monoclinic lanthanum orthotantalate | r2SCAN+SOC | valence spin splitting: 0.00 meV | valence spin splitting coefficient α: 0.00 eV Å | conduction spin splitting: 0.00 meV | conduction spin splitting coefficient α: 0.00 eV Å
Sr2CuSbS5 (Cmc21) | r2SCAN | mean electron effective mass: 0.91 electron masses
titanium(IV) pyrophosphate (TiP$_{2}$O$_{7}$) (Pa-3, no. 205) | GW (G0W0@r2SCAN) | theoretical band gap: 5.5 eV
V2IrGa (Immm) | r2SCAN | largest spin moment within a sphere: 1.04 μB
BaNbS$_{4}$ (C2/c, no. 15) | r2SCAN+rVV10 | states at the Fermi level per eV per atom of its element (Ba 5d): 0.037 | states at the Fermi level per eV per atom of its element (Nb 4d): 0.91 | states at the Fermi level per eV per atom of its element (S 3p): 0.10
Ag$_{2}$HfTe$_{3}$ (C2/m, no. 12) | r2SCAN+rVV10 | volume: 28 Å³ per atom
CaMg$_{4}$Zn$_{2}$ (R-3m, no. 166) | r2SCAN | mean Bader charge (Ca): 1.35 e | mean Bader charge (Mg): 1.20 e | mean Bader charge (Zn): -3.07 e
Ac$_{2}$F$_{8}$Hg (C2/m, no. 12) | r2SCAN | hole mass (along b): 5.5 m_e | hole mass (along c): 24 m_e
O$_{8}$P$_{2}$TiYb (C2/m, no. 12) | r2SCAN+U | site moments (Yb): 0.61 μB | site moments (Ti): -0.45 μB
F$_{6}$HgPdZn (P-31c, no. 163) | r2SCAN | nearest neighbours (Zn–F): 2.03 Å | nearest neighbours (Pd–F): 2.17 Å | nearest neighbours (Hg–F): 2.32 Å
Ga$_{3}$La$_{2}$Ni$_{2}$ (C2/m, no. 12) | r2SCAN | electrons per atom (filled shells, La 5d): 2.3 | band centre from the Fermi level (filled shells, La 5d): -2.05 eV | electrons per atom (filled shells, La 4f): 0.2 | band centre from the Fermi level (filled shells, La 4f): -1.47 eV | electrons per atom (filled shells, Ni 3d): 8.8 | band centre from the Fermi level (filled shells, Ni 3d): -1.92 eV
Pd2InF8 (C2/m) | r2SCAN+rVV10 | mean Bader basin volume (Pd): 13.7 Å³ | mean Bader basin volume (In): 11.1 Å³ | mean Bader basin volume (F): 13.4 Å³
caesium hexafluoromanganate(IV) (Cs$_{2}$MnF$_{6}$) (Fm-3m, no. 225) | GW (G0W0@r2SCAN) | theoretical band gap: 7.0 eV
CuLa$_{2}$Se$_{5}$Ti (Cmc2$_{1}$, no. 36) | r2SCAN shifted to the HSE06 gap | refractive index at 589 nm (along a): 3.60 | refractive index at 589 nm (along b): 3.60 | refractive index at 589 nm (along c): 3.54
AsIn$_{2}$Y$_{5}$ (I4/mcm, no. 140) | r2SCAN | electrons per atom (filled shells, Y 4d): 2.0 | band centre from the Fermi level (filled shells, Y 4d): -1.70 eV | electrons per atom (filled shells, In 5s): 1.1 | band centre from the Fermi level (filled shells, In 5s): -5.87 eV | electrons per atom (filled shells, In 5p): 2.5 | band centre from the Fermi level (filled shells, In 5p): -1.82 eV
Na3Ca2TaSe6 (C2/m) | r2SCAN+rVV10 | energy above hull: 16 meV/atom | cohesive energy: 4.24 eV/atom | density: 4.60 g/cm³ | formation energy with spin-orbit coupling: -1.537 eV/atom